Computed values

ordered YP0.25Sb0.75 [Cmmm] / mBEEF / DOS within ~0.2 eV of EF 0.104 states/eV per atom
Ti3In2 [R-3m] / LDA / DOS within ~0.2 eV of EF 1.164 states/eV per atom / spin polarisation in the vicinity of the Fermi level -15.48 % / maximum site-projected spin moment 0.458 Bohr magnetons
Hf3S4Te2 [C2/m] / mBEEF / DOS within ~0.2 eV of EF 0.119 states/eV per atom
TiMoN [P4/nmm], on the lattice of HfMoN / r2SCAN+SOC / DOS within ~0.2 eV of EF 0.606 states/eV per atom
Ti2Sn [I4/mmm], +2.4% shear strain between [001] and [100] / WC / DOS within ~0.2 eV of EF 1.092 states/eV per atom / average vF 1.857 10⁵ m/s
Sc2ZrMg [Pmm2] / LDA / DOS within ~0.2 eV of EF 1.314 states/eV per atom / average vF 2.118 10⁵ m/s
ScBC [P63/mmc] / r2SCAN+D3(BJ)-ATM / DOS within ~0.2 eV of EF 0.120 states/eV per atom / orientationally averaged unscreened plasma frequency 4.705 eV / basal-plane Drude plasma energy ħω_p 4.682 eV / ħω_p,c 4.751 eV / orientationally averaged ρλ figure of merit 18.33 10⁻¹⁶ Ω m² / basal-plane ρλ 19.23 10⁻¹⁶ Ω m²
AgIn2Sb [Cm] / HSE06 / DOS within ~0.2 eV of EF 0.377 states/eV per atom